Calculated properties

Within transition-state theory on optB88-vdW//r²SCAN+rVV10 (no better than guessing on published processes), the initial uptake of triethylaluminium after the inhibitor (dimethylamino)trimethylsilane (100 Pa; a layer with a one-molecule gap in each cell wherever it stays) on bare W(110) versus amorphous Si3N4 with 4.3 NH2 and 4.3 NH per nm² (precursor at 10 Pa) (remark: r2SCAN+rVV10 missed its lab check on sticking probabilities; first steps on ideal surfaces, not a film's selectivity; one patch of a glass that a learned potential made; the limits are for a further step that takes 1 s or no time; the slab has a lower form; this approach missed its lab check on selectivity; uptake on W(110) may be too high) is found to have a lower bound on log10 of the ratio of uptake rates, W(110) to Si3N4, at 350 °C of -1.0 and an upper limit of log10(R_W(110)/R_Si3N4) for uptake at 350 °C of 0.6.